First-principles data

orthorhombic yttrium orthotantalate (Cmc2$_1$)
functional: optPBE-vdW
mean electron mass: 1.64 electron masses

monoclinic CuBS$_2$ (P2$_1$), uniaxial strain ∥ [001]: +0.75%
functional: DFT-r2SCAN
mean electron mass: 0.89 electron masses

GaScN2 (P-3m1)
functional: r2SCAN+rVV10
mean electron mass: 0.24 electron masses

triclinic C$_6$H$_8$Br$_4$Hg$_2$N$_2$ (P-1), in the unit cell of C$_6$H$_8$Cl$_4$Hg$_2$N$_2$
functional: optB88-vdW
mean electron mass: 1.18 electron masses

triclinic C$_4$H$_8$N$_3$O$_4$As (P1)
functional: rVV10
remark: doubtful
mean electron mass: 4.56 electron masses

monoclinic MgAlInS$_2$Te$_2$ (C2)
functional: mBJ
remark: doubtful
mean electron mass: 0.34 electron masses

K4Na2PBi (P-6m2)
functional: mTASK
mean electron mass: 0.32 electron masses

Cs2CuBrCl6 (I4/mmm), +3% shear strain between [001] and [100]
functional: DFT-HSE06
mean electron mass: 0.64 electron masses

cubic xenon (Fm-3m), external pressure of 4 GPa
functional: HSE06+D3
mean electron mass: 0.44 electron masses

CsTlSe (P4/nmm)
functional: DFT-PBEsol
remark: doubtful
mean electron mass: 0.45 electron masses

monoclinic ditantalum pentoxide (C2/m)
functional: DFT-PBEsol
mean electron mass: 0.72 electron masses

monoclinic barium scandium silver selenide BaScAgSe$_3$ (P2$_1$/m), (001) biaxial strain, ε = +0.8%
functional: DFT-PBEsol
mean electron mass: 0.50 electron masses